DFT results

With GLLB-SC, we obtain for Cs2PNO6 [Pm] a calculated band gap of 6.06 eV.